First-principles data

hybrid DFT (HSE06) run on Bi1.5In0.5Se3 (R-3m), random alloy finished: Eg to the CB edge at the BZ-boundary k-point (0.5, 0, 0.5) = 1.86 eV
hybrid DFT (HSE06) run on GaSb0.889As0.111 (F-43m), random alloy finished: L-valley energy gap measured from the VBM = 1.05 eV
hybrid DFT (HSE06) run on Mg0.733Zn0.267SiAs2 (I-42d), random alloy finished: Ec(k ≈ (0.07, 0, 1)) − E_VBM = 2.12 eV
hybrid DFT (HSE06) run on Ca0.35Sr0.65MoO4 (I41/a), statistically disordered mixed crystal finished: Ec(k ≈ (0.35, 0.54, 0)) − E_VBM = 5.37 eV
hybrid DFT (HSE06) run on B0.967In0.033P (P63mc), statistically disordered mixed crystal finished: M-point conduction band edge relative to the VBM = 1.85 eV
hybrid DFT (HSE06) run on (Bi0.75La0.25)2O2Te (I4/mmm), statistically disordered mixed crystal finished: Eg to the CB edge at the BZ-boundary k-point (0.5, 0.5, 0) = 1.26 eV
hybrid DFT (HSE06) run on (Bi0.104Sb0.896)2S3 (Pnma), statistically disordered mixed crystal finished: Ec(k ≈ (0.33, 0, 0)) − E_VBM = 2.08 eV, Ec(k ≈ (0, 0.26, 0)) − E_VBM = 2.10 eV
hybrid DFT (HSE06) run on ZnSn(Sb0.896As0.104)2 (I-42d), statistically disordered mixed crystal finished: Eg to the CB edge at the BZ-boundary k-point (0.5, 0.5, 0) = 0.76 eV
hybrid DFT (HSE06) run on W0.119Mo0.881S2 (P63/mmc), statistically disordered mixed crystal finished: Ec(k ≈ (0.17, 0.17, 0)) − E_VBM = 1.50 eV
hybrid DFT (HSE06) run on Ba4Nb0.5Ta1.5O9 (P63/m), random alloy finished: Eg to the CB edge at Γ = 5.61 eV
hybrid DFT (HSE06) run on Ca4Bi1.467As0.533O (I4/mmm), statistically disordered mixed crystal finished: Ec(k ≈ (0, 0, 0.48)) − E_VBM = 1.71 eV
hybrid DFT (HSE06) run on Y0.35Sc0.65VO4 (I41/a), random alloy finished: Ec(k ≈ (0.01, 0.27, 1)) − E_VBM = 4.33 eV